Calculated properties

Crystal & Case & Functional & Remark & Distance from the Na atom to its nearest neighbour, Sb (charge 0) [Å] & Displacement of the Na atom from the lattice site (charge 0) [Å] \\
\hline
aluminum antimonide (AlSb) & Na-for-Al substitution & r2SCAN+rVV10 & this charge state isn't settled & 2.93 & 1.11 \\